Computed values

According to r2SCAN+rVV10, C10H12N2O8S2 [P-1] has a mh* at 14° from [1−11] of 44 m_0.
At the r2SCAN+U level, BaCoF4 [I4/mcm] shows a m* of holes parallel to the (001) plane of 8.4 m_0.
According to r2SCAN, CsNaBe2F6 [C2/c] has an effective hole mass along a direction tilted 25° from the normal to the a–b plane of 1.4 m_0, a hole eff. mass (b direction) of 14 m_0 and a hole effective mass along [10−1] of 17 m_0.
According to r2SCAN, NbO6TaZn [P2_12_12] has a hole effective mass along the a axis of 1.5 m_0, a hole eff. mass (b direction) of 4.0 m_0 and a mh* along c of 11 m_0.
At the r2SCAN level, Cs3IrNaO6 [R-3c] shows a mh* along c of 4.7 m_0.
According to r2SCAN, AgO3Pu [Pnma] has a hole effective mass along the a axis of 2.2 m_0, a mh* along c of 3.3 m_0 and a hole eff. mass (b direction) of 11 m_0.
According to r2SCAN, Y2Mg3UN6 [C2/m] has a mh* at 6° from [10−1] of 0.94 m_0, a mh* at 9° from [101] of 1.9 m_0 and a hole eff. mass (b direction) of 1.9 m_0.
According to r2SCAN, CuO8Pu2Zn [Cmmm] has a mh* along c of 0.97 m_0, a hole eff. mass (b direction) of 11 m_0 and a hole effective mass along the a axis of 15 m_0.
According to r2SCAN+rVV10, C20H13BrO5 [P-1] has a mh* at 25° from [10−1] of 4.4 m_0, a mh* at 12° from [111] of 9.0 m_0 and a mh* at 12° from [1−11] of 17 m_0.
According to r2SCAN, lanthanum monosilicate (La2SiO5) [C2/c] has a hole effective mass along the a axis of 2.8 m_0, a hole eff. mass (b direction) of 12 m_0 and a mh* (⊥ ab plane) of 13 m_0.
At the r2SCAN level, DyHoCF2 [P3m1] shows a m* of holes parallel to the (001) plane of 1.6 m_0 and a mh* along c of 15 m_0.
According to r2SCAN+rVV10, C12H14O2 [P-1] has a m* of holes at 28° from the normal to (100) of 3.0 m_0, a mh* at 19° from [01−1] of 7.7 m_0 and a mh* at 9° from [1−1−1] of 48 m_0.